crystal & space group & case & theory & remark & electron affinity [eV] \\
\hline
Al2Si2O7 & #12 & (010) slab, 8.1 Å film & DFT-r2SCAN & - & 2.7 \\
orthorhombic perovskite ZnGeO3 & - & (100) slab, 7.6 Å film & r2SCAN+SOC & - & 4.8 \\
Cd3Se2Te & Fdd2 & (010) surface, 19.8 Å film & mTASK & - & 3.5 \\
Ba2MgSO6 & #225 & (110) slab, 11.0 Å film & HSE06@PBE & - & 3.2 \\
AgBi2O3F & P21/m & (010) surface, 3.5 Å film & r2SCAN+D4 & - & 2.3 \\
InAlPSb & P3m1 & (11-20) surface, 8.5 Å film & mBEEF & - & 3.9 \\
O3-type NaTiS2 & - & (11-20) slab, 6.9 Å film & DFT-HSE06 & doubtful & 3.7 \\
SrBe2PAs & #107 & (100) slab, 7.4 Å film & DFT (LDA) & doubtful: the cells may differ in a second way, such as a distortion that only some of them made, so their differences needn't come from the stated change & 3.8 \\